- N solute at the Cu(111)∥BLG coincidence-lattice interface, one solute atom per 0.66 nm², matched at 12:13 surface cells, rotated by 16.1°, graphene strained by -1.5% and -1.5%: rev-vdW-DF2 (remark: not checked against measurements; an idealized interface, with no sites tried inside the graphene) solute binding energy at the most stable site relative to an interstitial site in bulk Cu, negative if bound -0.48 eV
- O at the Σ13 (431)[-111] symmetric tilt grain boundary in fcc Cu, 0.98 nm² per solute atom: RPBE (remark: the same calculation in r2SCAN missed its lab check) solute binding energy at the most stable site relative to an interstitial site in bulk Cu, negative if bound -1.05 eV
- O at the coincidence interface of Cu(111) with O-terminated α-quartz SiO2(0001), lowest-energy interstitial site, 1 solute per 0.66 nm², 4:1 surface-cell coincidence, twist 0°, SiO₂ strain 2.8% and 2.8%: DFT (r2SCAN) (remark: not checked against measurements; an idealized interface, with no sites tried inside the SiO2) impurity segregation energy, bulk Cu interstitial site as zero (negative = exothermic segregation) -1.20 eV
- oxygen at the coincidence-lattice interface of copper (111) with the tantalum-terminated (0001) face of WC-type TaN, one impurity atom per 0.66 nm², near-coincidence match of 4:3 surface cells, in-plane rotation 30°, misfit accommodated by straining TaN -0.6% and -0.6%: RPBE (remark: not checked against measurements; an idealized interface, with no sites tried inside the TaN) solute binding energy at the most stable site relative to an interstitial site in bulk Cu, negative if bound -2.71 eV
- O at the Cu/TiN coincidence phase boundary with (111) planes facing each other and N-terminated TiN, substituting on the most open Cu site, one solute atom per 0.66 nm², matched at 4:3 surface cells, rotated by 30°, TiN strained by -2.4% and -2.4%: DFT (r2SCAN) (remark: not checked against measurements; an idealized interface, with no sites tried inside the TiN; the solute relaxes over 1 Å off that site) impurity segregation energy, bulk Cu interstitial site as zero (negative = exothermic segregation) 0.42 eV
- O at the coincidence interface of Cu(111) with Si-terminated 3C-SiC(111), one solute atom per 0.72 nm², matched at 13:9 surface cells, rotated by 13.9°, SiC strained by -1.4% and -1.4%: RPBE (remark: not checked against measurements; an idealized interface, with no sites tried inside the SiC) solute binding energy at the most stable site relative to an interstitial site in bulk Cu, negative if bound -2.52 eV
- boron at the coincidence interface joining Cu(111) to bcc Ta(110), one solute per 0.78 nm² of interface, lattice-matched at 14:10 surface cells with a 10.2° twist, mismatch strain of 3.1% and -2.7% taken up by Ta: DFT (PBEsol) (remark: not checked against measurements; an idealized interface, with no sites tried inside the Ta) solute binding energy at the most stable site relative to an interstitial site in bulk Cu, negative if bound -1.80 eV